First-principles data

hexagonal ScTiSnN [P63mc, hexagonal], (10-10)-oriented surface, thickness t = 13.7 Å by MACE-MPA-0 (machine-learned potential) → surface energy per unit area 1.6 J/m^2